Simulation summary

Sr₂Zn₃O₅(010) surface [Immm] (slab thickness = 8.4 Å) was studied in vdW-DF3-opt1, where its calculated band gap equals 1.4 eV.
Within DFT-HSE06, Au₄AgSn [C2/m] is found to have a calculated band gap of 0.0 eV.
The (110) surface of Ti2CoPd [P4/mmm] (5.9 Å film) was studied in DFT-r2SCAN (remark: doubtful), where its calculated band gap equals 0.0 eV.
TaWN₂(112̄0) surface [P3m1] (slab thickness = 7.5 Å) was studied in HSE03 (remark: doubtful: the gap is so narrow that the bands may be crossed or inverted), where its calculated band gap equals 0.1 eV.
Within r2SCAN+SOC, BaAgSi [P63/mmc] is found to have a calculated band gap of 0.0 eV.
Within DFT-HSE06, ZrMoTe4 [Cm] is found to have a calculated band gap of 0.0 eV.
LiSrBi(100) surface [Pnma] (slab thickness = 16.2 Å) was studied in r2SCAN+D4 (remark: doubtful: the cells may differ in a second way, such as a distortion that only some of them made, so their differences needn't come from the stated change), where its calculated band gap equals 0.8 eV.
A thin film exposing the (101) face of Pt₄AgCu₅ (~8 Å slab cut parallel to {501} of the tetragonal parent structure, with Ru occupying the outermost Cu sites) was studied in DFT-r2SCAN, where its calculated band gap equals 0.0 eV.